Calculated properties

formula	space group	case	method	remark	result
Fe2Co6PdPtNi6	I4mm, no. 107	-	AM05	-	density of states within about 0.4 eV of the Fermi level 1.137 states/eV per atom; spin polarisation near the Fermi level -62.02 %; largest spin moment on one atom 2.760 μB
VCrP2Se8	C2, no. 5	-	rVV10	-	density of states within about 0.4 eV of the Fermi level 0.360 states/eV per atom; spin polarisation near the Fermi level 66.06 %; largest spin moment on one atom 2.698 μB
Li4RhH4	I4/m, no. 87	fluorine substitutional on hydrogen, substituted fraction x = 1/16	r²SCAN	-	density of states within about 0.4 eV of the Fermi level 0.125 states/eV per atom
TaNb2V3N6	P31m, no. 157	-	vdW-DF-cx	-	density of states within about 0.4 eV of the Fermi level 0.561 states/eV per atom
tetragonal LaC2	I4/mmm	Ce substituting for La, 1 in 8	LDA	doubtful	density of states within about 0.4 eV of the Fermi level 0.567 states/eV per atom
Sn4Si4C5Ge3	Pm, no. 6	-	r²SCAN	-	density of states within about 0.4 eV of the Fermi level 0.117 states/eV per atom
AuSn2	Pbca	neutral Sn vacancy (site 1 of 2), 24-atom cell	PW91	-	density of states within about 0.4 eV of the Fermi level 0.382 states/eV per atom
TiNb3C4	Pm-3m	-	PBE	-	density of states within about 0.4 eV of the Fermi level 0.342 states/eV per atom
RuCoAl4	I4/mmm, no. 139	-	r²SCAN	-	density of states within about 0.4 eV of the Fermi level 0.362 states/eV per atom; highest zone-centre vibration of the computed cell 462.7 cm⁻¹
HfZr2N3	P-3m1, no. 164	-	PW91	-	density of states within about 0.4 eV of the Fermi level 0.327 states/eV per atom
Ba2FeTaO6	P4/mmm, no. 123	nitrogen substitutional on oxygen (next to 1 Fe and 1 Ta), 8.33% N substitution	PBEsol	-	density of states within about 0.4 eV of the Fermi level 0.185 states/eV per atom; spin polarisation near the Fermi level -72.90 %; net spin moment of the cell 6.999 μB; largest spin moment on one atom 3.552 μB
BaZrAl4Ge4	P2/m	-	PBE	-	density of states within about 0.4 eV of the Fermi level 0.386 states/eV per atom
GaAlNAs	R3m	neutral As vacancy, 28-atom cell	LDA	-	density of states within about 0.4 eV of the Fermi level 0.128 states/eV per atom
Cr2Tl	I4/mmm, no. 139	-	AM05	-	density of states within about 0.4 eV of the Fermi level 0.969 states/eV per atom
W2Mo	P-3m1	neutral Mo vacancy, 27-atom cell	LDA	-	density of states within about 0.4 eV of the Fermi level 0.549 states/eV per atom
cubic PdSe2	-	-	r²SCAN	-	density of states within about 0.4 eV of the Fermi level 0.547 states/eV per atom
rock-salt ZrN	-	neutral carbon interstitial, 54 atoms/cell	PBE	-	density of states within about 0.4 eV of the Fermi level 0.309 states/eV per atom
HfNbN2	Pmma, no. 51	neutral niobium vacancy, 32 atoms/cell	PBE	-	density of states within about 0.4 eV of the Fermi level 0.389 states/eV per atom
Si7CGe6	Cm, no. 8	gallium substitutional on silicon (site 3 of 7), 7.14% Ga substitution	GFN1-xTB (tight binding)	-	density of states within about 0.4 eV of the Fermi level 0.193 states/eV per atom
B4N3P	Cm, no. 8	silicon substitutional on nitrogen (site 2 of 3), substituted fraction x = 1/15	LAK	-	density of states within about 0.4 eV of the Fermi level 0.067 states/eV per atom
Sn2Si3C4Ge	Cm, no. 8	-	PBEsol	-	density of states within about 0.4 eV of the Fermi level 0.113 states/eV per atom
RuB2	Pmmn	neutral B vacancy, 24-atom cell	r2SCAN+rVV10	-	density of states within about 0.4 eV of the Fermi level 0.197 states/eV per atom
NiCuAl3	P-3m1	Li substituting for Cu, 1 in 6	SCAN	-	density of states within about 0.4 eV of the Fermi level 0.197 states/eV per atom
Ag2CuAl2	Immm, no. 71	neutral copper vacancy, 35 atoms/cell	r²SCAN	-	density of states within about 0.4 eV of the Fermi level 0.302 states/eV per atom